Simulation summary

t-phase Hf0.75Zr0.25O2 (P42/nmc) with 12.5% Sc (cation-site basis) and 3.12% compensating O vacancies (O-site basis), zero stress, one Hf21Zr7Sc4O62 special quasirandom structure (SQS); HSE06 on r2SCAN+rVV10 geometries (remark: the same calculation in r2SCAN+rVV10 missed its lab check); ΔE vs. Pca2_1 14.7 meV per formula unit
monoclinic (P21/c) ZrO2 with Ho on 18.8% of the cation sites and compensating vacancies on 4.69% of the O sites, stress-free, one quasi-random Zr26Ho6O61 cell; DFT-PBEsol (remark: not checked against measurements; the polar phase is strongly distorted; a more distorted form of the stress-free polar phase is lower); ΔE vs. Pca2_1 -22.5 meV per formula unit